Simulation summary

Calculations on Na2O (sodium oxide) [Pn-3m] with DFT (LDA) (remark: doubtful) yield a hole effective mass mh* harmonically averaged over directions of 0.762 m_e.
With r2SCAN+rVV10, we obtain for Cd4SeTe3 [Pmm2] a hole effective mass mh* harmonically averaged over directions of 0.211 m_e.